Calculated properties

Within HSE06 hybrid DFT, Y2Ag2SeSTe2 [#8] is found to have a computed bandgap of 2.4 eV.
Within mBEEF, a (110)-oriented surface of Sc5ZrAu4 [#123] (slab thickness = 9.3 Å) (remark: doubtful: it includes the strain energy of another functional's geometry) is found to have a surface formation energy of 1.2 J/m².
Within PET-OMat-S (machine-learned potential), tin substituting for antimony (site 2 of 2) in CsNaMg2Sb2 [#99] (substitution level 1/8) is found to have a substitution energy E_sub of 1.4 eV.
Within r2SCAN meta-GGA, Ti3SiO [#63] is found to have a unit-cell parameter a of 3.140 angstrom, a b of 10.37 angstrom and a c lattice constant of 7.955 angstrom.
Within HSE06 hybrid DFT, a neutral missing magnesium atom (12-fold site) in Mg6CuGa2 [#189] (calculated in a cell of 27 atoms) is found to have a mean density of states in a window of roughly ±0.4 eV centred on EF of 0.321 states/eV per atom.
Sn substituting for Ti (site 2 of 4) in ZrTiN2 [P4mm] (12.5% Sn) was studied in r2SCAN meta-GGA, where its unit-cell parameter a equals 3.159 angstrom, its c lattice constant equals 17.93 angstrom, its average distance from the dopant site to its 6 nearest neighbors equals 2.272 angstrom and its relative change in volume per atom equals 2.340 %.
A (110)-oriented surface of Y8IrZn2 [#12] (slab thickness = 9.6 Å) was studied in r2SCAN meta-GGA, where its mean density of states in a window of roughly ±0.2 eV centred on EF equals 1.089 states/eV per atom.
Within HSE06 hybrid DFT, a (110)-oriented surface of GdAu2In [#225] (slab thickness = 7.3 Å) is found to have a mean density of states in a window of roughly ±0.2 eV centred on EF of 0.432 states/eV per atom, a spin polarization ratio near the Fermi energy of -14.37 % and a max. atomic spin moment ms of 7.162 μB.
Within DD-RSH-CAM, a neutral Sc vacancy (site 2 of 2) in ScAuOSe [P21] (32-atom cell) (remark: doubtful) is found to have a total spin magnetic moment of the cell of 0.000 μB and a max. atomic spin moment ms of 0.095 μB.
RbKNaSb [P-3m1] was studied in AM05, where its computed largest Eg near the Fermi energy equals 0.456 eV and its computed ε(lowest unoccupied) − ε(highest occupied) equals 0.456 eV.
Cobalt substituting for palladium (10-fold site) in CaPd12 [#191] (substitution level 1/36) was studied in r2SCAN meta-GGA (remark: doubtful), where its total spin magnetic moment of the cell equals 7.664 μB.
Cd2HgO3 [#166] was studied in DFT (PBEsol), where its atomic volume equals 15 Å^3/atom.
Within r2SCAN+D3(BJ), Ga2TeS4 [#12] is found to have a modulus of rigidity (Hill average) of 16.99 GPa, a Hill Young's modulus EH of 40.39 GPa and an isotropic Poisson ratio (VRH) of 0.189.
Within r2SCAN meta-GGA, Pd5Cu5B2 [F-43m] is found to have a mean density of states in a window of roughly ±0.4 eV centred on EF of 0.297 states/eV per atom.
Within r2SCAN meta-GGA, a (100)-oriented surface of NbMo2Al8 [#12] (slab thickness = 4.5 Å) is found to have a work function φ of 4.1 eV.
Sn3Si5C3Ge5 [#6] was studied in DFT (PBEsol), where its mean density of states in a window of roughly ±0.4 eV centred on EF equals 0.106 states/eV per atom.